[DFT (PBEsol)] Ga2Se2Te in #109, As-on-Te substitution (As_{Te}), 1 in 6: total spin magnetic moment of the cell = 1 Bohr magnetons, largest on-site spin moment = 0.402 Bohr magnetons